First-principles data

Calculations on monoclinic TiGeO<sub>4</sub> (No. 8) with LAK yield a volume of 12 Å³ per atom. Calculations on TaRhAu (I4mm) (-1.2% biaxial strain in the (001) plane) with PET-OMat-S (machine-learned potential) yield a volume of 16 Å³ per atom. With r2SCAN, we obtain for rhombohedral lead tin magnesium telluride (Pb<sub>3</sub>SnMgTe<sub>5</sub>) (No. 160) (-3% [11-20] uniaxial strain) a volume of 33 Å³ per atom. With rVV10, we obtain for trigonal GeBi<sub>2</sub>Sb<sub>2</sub>S<sub>7</sub> (No. 164) a volume of 25 Å³ per atom. With r2SCAN, we obtain for Ti5SnSi2 (I4/mcm) a volume of 17 Å³ per atom. With r2SCAN, we obtain for monoclinic PtPdGeSi (No. 6) a volume of 16 Å³ per atom. With PET-OMAD-S (machine-learned potential), we obtain for orthorhombic calcium copper oxide (CaCu<sub>2</sub>O<sub>3</sub>) (No. 59) (+1.5% [100] uniaxial strain) a volume of 12 Å³ per atom. Calculations on tetragonal intermetallic Hf<sub>4</sub>Nb<sub>4</sub>Mo (No. 139) (+2.4% [100] uniaxial strain) with r2SCAN yield a volume of 20 Å³ per atom.